DFT results

Cleavage along a (111) plane doped with Bi at Rh sites in Rh [Fm-3m, No. 225] (Γ_Bi = 4.0 nm⁻² (1 per 4 primitive 2D cells), cell charge q = 0, cleavage between atomic planes spaced by 2.19 Å, pre-cleavage state with Bi in the host) was studied in DFT-r2SCAN, where its Bader charge on Bi equals 0.77 e, its minimum Bi-Rh distance equals 2.687 angstrom and its sheet-normal dilatation equals 0.22 angstrom.

(CH3)3CNH2(ads) → CH3C(CH2)(CH3)NH2(ads) + H(ads) on Ir(111) at a NH precoverage of 7.8 nm⁻² (in-plane cell area 1.03 nm²) was studied in r²SCAN+rVV10//rev-vdW-DF2 (remark: the same calculation in rev-vdW-DF2 missed its lab check on clean surfaces' barriers; the layer has a lower arrangement that the search missed; the barrier may be too high, as the path starts above the reactants' lowest state; the layer rearranges into a higher form than its reference, and a lower one may exist), where its activation energy from the adsorbed reactant equals 1.46 eV and its ETS relative to the gas-phase reactant equals 0.74 eV.

Within r²SCAN on HSE06 geometries, hafnium-site indium neighboring an interstitial lithium atom in monoclinic HfO2 [P2_1/c, No. 14] (charge +1, spin 1/2, about C1 symmetry, nucleus: In with 7 O at 2.11 to 2.46 Å and 1 Li at 2.36 Å, part of the defect, 4.44 Å from the atom with the most spin) is found to have an indium-115 quadrupole coupling constant eQV_zz/h of 167 MHz and a spin density integrated over the atom's Voronoi cell of 0.003 electrons.

Within DFT-HSE06, magnesium-site rhodium in B1 MgO (charge +2, spin 1/2, about D4h symmetry, nucleus: O with 1 Rh at 1.99 Å and 5 Mg at 2.15 to 2.29 Å, 1.99 Å from the atom with the most spin, mean of 4 alike) is found to have a PAW-sphere p spin population of the atom of 0.052 electrons.